DFT results

| compound | space group | system | theory | result |
|---|---|---|---|---|
| tetragonal Fe₂Co₅Ni | No. 123 | [001] axis strained uniaxially by +2% | PW91 | magnetic moment per atom 1.68 μB/atom |
| tetragonal NaZnAs | No. 129 | - | PBE+D3(BJ) | formation enthalpy -0.45 eV/atom |